HSE06-D3(BJ) on r2SCAN+rVV10 geometries predicts that one HF molecule on free-standing monolayer h-BN with a triangular 16-atom hole (ten B and six N) whose 12 rim atoms are replaced by O (relaxed defect asymmetric between its two sides, one designated the upper) (remark: r2SCAN+rVV10 missed its lab check on the few such cases measured; partly strain, at r2SCAN+rVV10's lattice constant) has a barrier to pass through the sheet from its physisorption well on the upper side of 0.095 eV.